First-principles data

DFT (r2SCAN) predicts that ordered In0.5Ga0.5N (space group Pmc21, No. 26) has a formation energy from the elements of -0.34 eV atom⁻¹.
hybrid DFT (HSE06) predicts that Ti3Ru3GeSi2 (space group P-62m, No. 189) (remark: doubtful: it includes the strain energy of another functional's geometry) has a formation energy from the elements of -0.88 eV atom⁻¹.
AM05 gives CdPb4S2Se3 (space group Imm2) (remark: doubtful: it includes the strain energy of another functional's geometry) a formation energy from the elements of -0.35 eV atom⁻¹.
DFT (PBEsol) gives PbZnSeTe (space group P3m1, No. 156) a formation energy from the elements of -0.32 eV atom⁻¹.
TM predicts that Ca2LaTaO6 (space group C2/m, No. 12) (remark: doubtful: it includes the strain energy of another functional's geometry) has a formation energy from the elements of -3.15 eV atom⁻¹.
DFT (LDA) gives RuRh2Al3 (space group P4/mmm, No. 123) a formation energy from the elements of -0.99 eV atom⁻¹.
DFT (LDA) predicts that Cu2CdTiS2Se2 (space group Fmm2) (remark: doubtful: it includes the strain energy of another functional's geometry) has a formation energy from the elements of -0.65 eV atom⁻¹.
DFT (r2SCAN) gives ScGaAl2N4 (space group P4mm, No. 99) a formation energy from the elements of -1.27 eV atom⁻¹.
MS-PBEl gives PtCu2Al (space group F-43m, No. 216) a formation energy from the elements of -0.50 eV atom⁻¹.
DFT (PBEsol) predicts that In4GeSb2Te (space group I-42m) has a formation energy from the elements of -0.09 eV atom⁻¹.
SevenNet-0+D3(BJ) (machine-learned potential) predicts that InPO4 (space group I-4, No. 82) has a formation energy from the elements of -2.00 eV atom⁻¹.
DFT (PBEsol) predicts that Mg3NbIr4 (space group P4/mmm, No. 123) has a formation energy from the elements of -0.44 eV atom⁻¹.
PET-OMAD-S (machine-learned potential) predicts that TiCuAl6 (space group Fm-3m) has a formation energy from the elements of -0.22 eV atom⁻¹.
hybrid DFT (HSE06) predicts that Ba3LaN4 (space group I4/mmm, No. 139) (remark: doubtful: it includes the strain energy of another functional's geometry) has a formation energy from the elements of -0.19 eV atom⁻¹.
hybrid DFT (HSE06) gives AuSb2 (space group Pnnm) a formation energy from the elements of -0.03 eV atom⁻¹. As measured, AuSb2 (Pa-3) has a formation enthalpy of -19.46 kJ/mol (298 K).
DFT (LDA) predicts that MgSiAsP (space group I212121) has a formation energy from the elements of -0.34 eV atom⁻¹.